We ran r2SCAN+rVV10 on a surface Ni atom (bonded to 6 Al and 4 Ni, and to Cl of the adsorbate; 0.2 Å below the adsorbate-free surface's top heavy atom; one of 2 alike) beside reacted SiCl4 (split into Cl3Si (on Al and Ni) and Cl (on Al and Ni)) on pristine NiAl(110) (areal coverage of 1.08 per square nanometer) (remark: other products may be lower) and found that its shortest bond length Ni-Al is 2.38 Å, its longest bond length Ni-Al is 2.60 Å, its shortest bond length Ni-Ni is 2.78 Å, its longest bond length Ni-Ni is 2.87 Å and its bond length Ni-Cl (to the adsorbate) is 2.51 Å.